DFT results

optB88-vdW predicts that a substitutional fluorine impurity at the oxygen site (site 2 of 3) in HfTi3O8 (space group Immm) (1 in 32) has a net spin moment of the cell of 0.930 μB and a largest spin moment on one atom of 0.126 μB.
PBEsol predicts that the neutral indium vacancy (site 2 of 3) in In3Al5PAs7 (space group Pm) (32-atom cell) (remark: doubtful) has a net spin moment of the cell of 0.213 μB and a largest spin moment on one atom of 0.041 μB.
r2SCAN+rVV10 gives a substitutional nitrogen impurity at the oxygen site (next to 2 H) in H2FePO5 (space group C2/c) (3.33% N) (remark: not the ground state; doubtful: the cell isn't fully relaxed) a net spin moment of the cell of 29 μB and a largest spin moment on one atom of 4.071 μB.
PBEsol+U+SOC predicts that a substitutional molybdenum impurity at the zirconium site in t-ZrO2 (1 in 8) has a net spin moment of the cell of 1.998 μB, a largest spin moment on one atom of 1.820 μB and a largest orbital moment on one atom, in size of 0.084 μB.
r2SCAN gives a substitutional cobalt impurity at the nickel site in MnNiZn6 (space group P4/mmm) (1 in 4) (remark: doubtful) a net spin moment of the cell of 14.82 μB.
PBEsol predicts that the neutral gallium vacancy (site 2 of 2) in InGa6P7 (space group R3) (28-atom cell) (remark: doubtful) has a net spin moment of the cell of 0.351 μB and a largest spin moment on one atom of 0.053 μB.
r2SCAN gives a substitutional manganese impurity at the iron site in a sheet of FeNiTe (1 in 8) (remark: doubtful) a net spin moment of the cell of 27.14 μB.
TM gives a neutral I vacancy (3-fold site) in vacancy-ordered double perovskite Rb2TeI6 (space group P4/mnc) (36-atom cell) a net spin moment of the cell of 1 μB and a largest spin moment on one atom of 0.312 μB.
EV93 predicts that Se substituting for Cl in Rb2AuCl (space group R-3m) (1 in 7) has a net spin moment of the cell of 0.999 μB.
SOGGA gives the neutral helium interstitial in K2IrF6 (space group P-3m1) (27-atom cell) a net spin moment of the cell of 3 μB and a largest spin moment on one atom of 0.715 μB.
SCAN gives a substitutional gallium impurity at the tin site in HfSnSe4 (space group P-3m1) (1 in 6) (remark: doubtful: the moment doesn't fit the electron count, so bands are partly filled on this k-mesh) a net spin moment of the cell of 0.891 μB and a largest spin moment on one atom of 0.111 μB.
vdW-DF-C09 gives V substituting for Ge (site 1 of 2) in GeS2 (space group Fdd2) (1 in 12) a net spin moment of the cell of 1 μB and a largest spin moment on one atom of 0.882 μB.